Simulation summary

r²SCAN+rVV10 predicts that ZrO2 + 6.25 at.% Gd (cation basis), orthorhombic Pbca, antipolar, with 1.56% of O sites empty to balance the dopant charge (+2% biaxial strain relative to the polar phase's (111) plane, lowest-energy orientation for this phase, one Zr30Gd2O63 SQS cell) has an average QTAIM atomic charge of Gd of 2.21 e, an average QTAIM atomic charge of Zr of 2.69 e and an average QTAIM atomic charge of O of -1.35 e.